We ran DFT (PBEsol) on cubic scandium mononitride and found that its theoretical gap between filled and empty levels is 0.000 eV.
When a Se dopant on a S site (Se_S) in orthorhombic LaAsS in Pnma (sublattice concentration 1/8) is calculated with hybrid DFT (HSE06), the theoretical gap between filled and empty levels is 0.000 eV.
We ran DFT (LDA) on monoclinic Al6NP4As in Pm and found that its theoretical gap between filled and empty levels is 0.175 eV.
We ran optB88-vdW on a neutral S-on-Sn antisite (next to 3 S and 3 Se) in Sn2Ge2S3Se5 in P3m1 (36-atom cell) and found that its theoretical gap between filled and empty levels is 0.000 eV.
We ran DFT (LDA) on Ge15Si in Fmm2 and found that its theoretical gap between filled and empty levels is 0.020 eV.
When a neutral As vacancy (V_As) (3-fold site) in monoclinic lanthanum arsenide (LaAs5) in P21/m (cell size N_atoms = 36) is calculated with hybrid DFT (HSE06), the theoretical gap between filled and empty levels is 0.000 eV.
When Re substituting for In in zinc-blende InAs in F-43m (1 in 16) is calculated with hybrid DFT (HSE06), the theoretical gap between filled and empty levels is 0.267 eV.
When a neutral B vacancy (V_B) (site 2 of 2) in tetragonal NpB6 (neptunium hexaboride) in P4/mmm (cell size N_atoms = 28) is calculated with PBEsol+SOC, the theoretical gap between filled and empty levels is 0.000 eV.